Simulation summary

## Mn₂SiV in P4/mmm, +3% biaxial strain in the (001) plane
CHGNet 0.3.0 (machine-learned potential) results
volume: 11.6 Å³ per atom